DFT results

LDA run on Sn2CdO2Br2 [No. 12] (remark: doubtful: it includes the strain energy of another functional's geometry) finished: formation energy = -1.32 eV/atom
r2SCAN+rVV10 run on InSc4N5 [No. 87] finished: formation energy = -1.80 eV/atom
PBEsol run on BaCaTe2 [R-3m] finished: formation energy = -1.69 eV/atom
r2SCAN run on Ta2MoCN2 [Pm] finished: formation energy = -0.78 eV/atom